Calculated properties

formula	space group	case	theory	⟨d_NN⟩ [Å]	film thickness t from the outermost nuclear positions [Å]	closest atom–atom distance [Å]
Ga2Ni2LaMg	P-3m1, #164	(11-20) slab, 6.3 Å thick film	DFT (r2SCAN)	2.530	4.296	2.368